Simulation summary

- glassy B0.49Si0.3Al0.21O1.65: r²SCAN (remark: a learned potential made the glass) static dielectric constant 4.018
- amorphous Zr60Hf32La8 oxide: r²SCAN (remark: a learned potential made the glass) static dielectric constant 22.110
- glassy As18P9Se52Te21: r²SCAN (remark: a learned potential made the glass) static dielectric constant 14.362
- glassy As13Ga25Sb7Se55: r²SCAN (remark: a learned potential made the glass) static dielectric constant 15.784
- amorphous Si46C25N19H10 at 2.580 g/cm³: r²SCAN (remark: a learned potential made the glass) static dielectric constant 11.198
- amorphous Zr51Hf26Ta23 oxide: r²SCAN (remark: a learned potential made the glass) static dielectric constant 21.706
- glassy Si0.3Te0.7: r²SCAN (remark: a learned potential made the glass) static dielectric constant 10.264
- amorphous Zr59Ta41 oxide: r²SCAN (remark: a learned potential made the glass) static dielectric constant 20.847
- amorphous Hf59Zr34Si7 oxide: r²SCAN (remark: a learned potential made the glass) static dielectric constant 18.941
- glassy Si0.79Al0.21O1.895: r²SCAN (remark: a learned potential made the glass) static dielectric constant 4.255
- glassy Zr0.39Al0.37Hf0.24O1.815: r²SCAN (remark: a learned potential made the glass) static dielectric constant 17.267
- glassy Hf0.77Ti0.23O2: r²SCAN (remark: a learned potential made the glass) static dielectric constant 21.722
- glassy B0.4Si0.24Al0.23Ti0.13O1.685: r²SCAN (remark: a learned potential made the glass) static dielectric constant 5.783
- amorphous Al51Hf24Si16Nb9 oxide: r²SCAN (remark: a learned potential made the glass) static dielectric constant 11.054
- glassy Ta0.67Ge0.24Ba0.09O2.245: r²SCAN (remark: a learned potential made the glass) static dielectric constant 15.645
- glassy Ta0.66Ti0.25La0.09O2.285: r²SCAN (remark: a learned potential made the glass) static dielectric constant 20.638
- glassy La0.39Si0.32Al0.29OxNy (N/(N+O) = 0.47): r²SCAN (remark: a learned potential made the glass) static dielectric constant 16.299
- amorphous B44Si25Ge23P8 oxide: r²SCAN (remark: a learned potential made the glass) static dielectric constant 4.308
- glassy As31Ge27S27Se15: r²SCAN (remark: a learned potential made the glass) static dielectric constant 13.444
- glassy Ga0.35Zr0.25In0.23Zn0.17O1.54: r²SCAN (remark: a learned potential made the glass) static dielectric constant 18.183
- amorphous Sn60Zn40 oxide: r²SCAN (remark: a learned potential made the glass) static dielectric constant 15.806
- glassy Hf0.62Sc0.24Al0.14O1.81: r²SCAN (remark: a learned potential made the glass) static dielectric constant 17.699
- glassy Ge37Se27Te36: r²SCAN (remark: a learned potential made the glass) static dielectric constant 20.449
- glassy Sn0.4Ga0.33Zn0.27O1.565: r²SCAN (remark: a learned potential made the glass) static dielectric constant 12.698